Computed values

MgCa₃Se₄ (space group P4/mmm) was studied in DFT-HSE06, where its calculated least direct gap equals 2.95 eV. Mg₂Lu₅Li₅O₁₂ (space group Pmma) was studied in r²SCANh, where its calculated least direct gap equals 5.53 eV, its density equals 6.99 g/cm³ and its energy above competing phases equals 24 meV/atom. FeCsGeO₄ (space group Cm) was studied in DFT-PBE, where its calculated least direct gap equals 1.87 eV. Within DFT-HSE06, LaBiO2Te (space group I4mm) is found to have a calculated least direct gap of 1.87 eV.